According to harmonic transition-state theory on rev-vdW-DF2, CO(ad) → C(ad) + O(ad) on Ru(0001) (CO precoverage: 5.9 nm⁻²) (1.02 nm² surface supercell) (remark: this method missed its lab check on clean surfaces' barriers) has a 200 °C forward rate constant, log10(k/s⁻¹) of -8.8, a 300 °C forward rate constant, log10(k/s⁻¹) of -5.2, a 400 °C forward rate constant, log10(k/s⁻¹) of -2.6 and a log₁₀(k_−1/s⁻¹), reverse step, per site with θ = 1 for each reacting adsorbate, T = 300 °C of -4.8.
According to harmonic transition-state theory on r²SCAN+rVV10//rev-vdW-DF2, the reaction Co(tmeda)* → Co(CH3N(CH2)CH2CH2N(CH3)CH3)* + H* on Si-terminated CoSi2(111) (tmeda: tetramethylethylenediamine) (remark: the same calculation in rev-vdW-DF2 missed its lab check on barriers) has a 200 °C forward rate constant, log10(k/s⁻¹) of 3.1, a 300 °C forward rate constant, log10(k/s⁻¹) of 4.9, a 400 °C forward rate constant, log10(k/s⁻¹) of 6.3 and a log₁₀(k_−1/s⁻¹), reverse step, per site with θ = 1 for each reacting adsorbate, T = 300 °C of 4.1.